Calculated properties

Calculations on YAuAl2 in Cmcm with vdW-DF-cx yield a density of states within about 0.2 eV of the Fermi level of 0.338 states/eV per atom.

With BEEF-vdW, we obtain for LuCuGe in P6_3/mmc (in the LuCuSi lattice) a density of states within about 0.2 eV of the Fermi level of 0.294 states/eV per atom.